Simulation summary

Compound; Space group; System; Method; Result; measured
KNa2VO4; I-42m; -; PET-MAD-S 1.6 (machine-learned potential); softest optical mode frequency at q = 0 (negative if unstable) 120.4 cm^-1; -
CsNaOsO4; I-4; -1% (100) biaxial strain; r2SCAN; "softest optical mode frequency at q = 0 (negative if unstable) 72.15 cm^-1; ⟨ε∞⟩ 2.470; n_avg (long-wavelength limit, mean over directions) 1.572"; -
Ba2AlTaO6; Fm-3m; at p = 2 GPa; r2SCAN+D3(BJ)-ATM; "softest optical mode frequency at q = 0 (negative if unstable) 144.7 cm^-1; ⟨ε∞⟩ 4.323; n_avg (long-wavelength limit, mean over directions) 2.079; optical anisotropy Δn (ne − no) 0.000"; -
Zr2SSeTe2; P3m1; at p = 1 GPa; rVV10; softest optical mode frequency at q = 0 (negative if unstable) 27.80 cm^-1; -
WAlO4; Cmmm; -3% uniaxial strain along [001]; PBEsol; softest optical mode frequency at q = 0 (negative if unstable) 143.0 cm^-1; -
ScIrSn; F-43m; -; PBEsol; "softest optical mode frequency at q = 0 (negative if unstable) 135.9 cm^-1; dimensionless electron–phonon coupling λel-ph 1.301; electron mean free path at 300 K 2.145 nm"; -
anti-rutile Ti2N; -; -; LDA; softest optical mode frequency at q = 0 (negative if unstable) 80.30 cm^-1; -
In4GaAsSb4; Imm2; -; PET-OMat-S (machine-learned potential); "softest optical mode frequency at q = 0 (negative if unstable) 32.59 cm^-1; Tr(κL)/3 at 300 K 7.796 W/m·K; mean κ_lat of the monoisotopic crystal at T = 300 K 7.827 W/m·K"; -
Na2Li2SnO4; C2/m; -1.5% uniaxial strain along [100]; PBEsol; "softest optical mode frequency at q = 0 (negative if unstable) 155.1 cm^-1; ⟨ε∞⟩ 3.227; n_avg (long-wavelength limit, mean over directions) 1.796"; -
CsH; P63/mmc; -; PBEsol; "softest optical mode frequency at q = 0 (negative if unstable) 45.89 cm^-1; ⟨ε∞⟩ 3.385; n_avg (long-wavelength limit, mean over directions) 1.840; optical anisotropy Δn (ne − no) 0.047"; CsH (Fm-3m): refractive index 1.28 (at 589 nm)
Ba2BiNbO6; C2/m; uniaxial [001] strain of +1.6%, laterally clamped; r2SCAN; "softest optical mode frequency at q = 0 (negative if unstable) -60.89 cm^-1; ⟨ε∞⟩ 5.479; n_avg (long-wavelength limit, mean over directions) 2.341"; -
D03 Mn3Si; -; uniaxial [001] strain of -3.6%, laterally clamped; PET-OMat-S (machine-learned potential); softest optical mode frequency at q = 0 (negative if unstable) 237.8 cm^-1; -
Cs2HfCl4Br2; C2/m; -; PBEsol; "softest optical mode frequency at q = 0 (negative if unstable) 33.14 cm^-1; ⟨ε∞⟩ 3.253; n_avg (long-wavelength limit, mean over directions) 1.804"; -
NbCoSi; F-43m; uniaxial strain ∥ [111]: +4.5%; PBEsol; softest optical mode frequency at q = 0 (negative if unstable) 263.3 cm^-1; -
AcLuS3; Cmcm; with the lattice vectors of AcLuSe3; HSE06; softest optical mode frequency at q = 0 (negative if unstable) 43.96 cm^-1; -
HfNb2Al; P4/mmm; -; PBEsol; softest optical mode frequency at q = 0 (negative if unstable) 127.6 cm^-1; -
Pd2Ag2Al; I4/mmm; applied [100]–[001] shear of +3%; r2SCAN; softest optical mode frequency at q = 0 (negative if unstable) 78.25 cm^-1; -
Ga4As2BiP; I-4; +1.6% (110) biaxial strain, out-of-plane dimension fixed; r2SCAN; softest optical mode frequency at q = 0 (negative if unstable) 67.70 cm^-1; -
Cd3Ag3Al2; P-62m; -; PET-OMAD-S (machine-learned potential); softest optical mode frequency at q = 0 (negative if unstable) -43.51 cm^-1; -
alpha-B; -; uniaxial [11-20] strain of +2.25%, laterally clamped; PBEsol; "softest optical mode frequency at q = 0 (negative if unstable) 485.0 cm^-1; ⟨ε∞⟩ 9.490; n_avg (long-wavelength limit, mean over directions) 3.081"; "unstrained B (beta-rhombohedral, R-3m): electronic permittivity 8.4 (polycrystal, short-wavelength side of the 21 um absorption band); unstrained B (phase not stated): refractive index 3.4"
Ti4C3N; Pm-3m; -; BEEF-vdW; softest optical mode frequency at q = 0 (negative if unstable) 281.5 cm^-1; -
Ca2OS; R-3m; -; MACE-MPA-0 (machine-learned potential); softest optical mode frequency at q = 0 (negative if unstable) 152.7 cm^-1; -
orthorhombic LaGaO3; Pnma; +0.75% (001) biaxial strain; PBEsol; "softest optical mode frequency at q = 0 (negative if unstable) 80.00 cm^-1; ⟨ε∞⟩ 5.077; n_avg (long-wavelength limit, mean over directions) 2.253"; -
Zr2O; P-3m1; -; HSE12s; softest optical mode frequency at q = 0 (negative if unstable) 126.8 cm^-1; -